First-principles data

amorphous InGaZnO$_{4}$ with a low mass density of 4.75 g cm⁻³, O atom (bonded to 1 In, 1 Ga and 1 Zn; 2.90 Å from the defect) at an O vacancy holding one H (charge -1; as H on metal; the missing O was bonded to 2 In and 1 Ga; nearest metals Ga at 1.8 Å, In at 2.2 Å, Zn at 2.7 Å, Ga at 3.0 Å and In at 3.2 Å); r2SCAN meta-GGA (remark: not checked against measurements; a learned potential made the glass; it may ionize in a larger cell; metals trap two of the electrons, and in HSE06 such forms are almost never as stable as charge +1; without the cell's charged background, about 0.2 eV higher per unit of positive charge; with the core hole its sign may differ); initial-state O 1s core-level binding energy shift relative to the O average in the defect-free film 0.16 eV; initial-state O 1s core-level binding energy shift relative to the same atom in the defect-free structure -0.03 eV
Si (elemental silicon) in Fd-3m, periodically ordered alloy containing 1 C_Si per 16 Si lattice sites, charge-neutral Si$_{15}$C cell with F-43m symmetry, sheared on the (111) plane in the [11-2] direction, remaining stresses relaxed to zero; r2SCAN meta-GGA; relative volume change at 21% shear strain -1.8 %; relative volume change at 24.5% shear strain -2.5 %; relative volume change at 28% shear strain -3.3 %; relative volume change at 31.5% shear strain -4.2 %; relative volume change at 35% shear strain -5.3 %
non-crystalline In$_{2}$O$_{3}$, O atom (bonded to 3 In at 2.05 to 2.15 Å), defect-free, melt-quenched sample 2; r2SCAN meta-GGA (remark: such values missed their lab check; a learned potential made the glass); electric quadrupole coupling constant C_Q of the O-17 nucleus -3.76 MHz; asymmetry parameter of the nuclear quadrupole interaction 0.85
NiSi (nickel monosilicide) in Pnma, MnP structure with b < a < c, sheared on the (010) plane in the [100] direction, remaining stresses relaxed to zero; r2SCAN meta-GGA; separation of the nickel–silicon neighbours most extended by the load when sheared to 0% strain 2.389 Å; separation of the nickel–silicon neighbours most extended by the load when sheared to 1.4% strain 2.407 Å; separation of the nickel–silicon neighbours most extended by the load when sheared to 3.5% strain 2.437 Å; separation of the nickel–silicon neighbours most extended by the load when sheared to 7% strain 2.494 Å; separation of the nickel–silicon neighbours most extended by the load when sheared to 10.5% strain 2.560 Å; separation of the nickel–silicon neighbours most extended by the load when sheared to 14% strain 2.651 Å
clean C54-TiSi$_{2}$(001), surface Ti atom (bonded to H and 8 Si, and to P of the adsorbate; level with the adsorbate-free surface's top heavy atom) beside reacted PH3 (split into PH2 (on Si and Ti) and H (on Si and Ti)), coverage 0.64 × 10¹⁴ cm⁻²; RPBE ΔSCF on r2SCAN+rVV10 geometries (remark: its lab check passed, but had no case like this; the thin slab distorts; the surface is metastable, as it has a lower form; other products may be lower); Ti 2p3/2 chemical shift referenced to the substrate's own Ti 2p3/2 line 0.46 eV
clean (110) face of In$_{0.5}$Ga$_{0.5}$P, reaction PH3(g) → PH2* + H* (dissociative adsorption; PH2 goes to the Ga atom and H to the P atom) at two bonded surface atoms (bare Ga and bare P), periodic surface cell, 1.36 nm²; r2SCAN+rVV10 (remark: not checked against measurements; one random arrangement of the alloy); pre-reaction adsorption energy, negative when bound -0.80 eV; energy of the product relative to the separated reactants -0.80 eV
bare Ru(0001), Si atom (in C8H20N2Si; bonded to 2 N, and to 2 Ru of the surface) of reacted SiH2(NEt2)2 (split into C8H20N2Si (on Ru) and 2 × H (on Ru)), coverage 0.63 per nm²; r2SCAN+rVV10 (remark: other products may be lower); minimum Si–N bond length 1.73 Å; longest Si–N bond length 1.82 Å; shortest Si–Ru_surf bond distance 2.36 Å; max. Si-Ru bond length (adsorbate-substrate) 2.37 Å; height above the topmost non-hydrogen atom of the adsorbate-free surface 1.9 Å
O-site N dopant in amorphous InGaZnO (In/Ga/Zn = 2/1/3), at an O position whose bonds to In were 2.19, 2.22, 2.23 and 2.25 Å long before the defect was created; r2SCAN meta-GGA (remark: a learned potential made the glass; not checked against measurements, and a related check on crystals missed; one site in one model); transition level ε(−/+) measured from the VBM 0.73 eV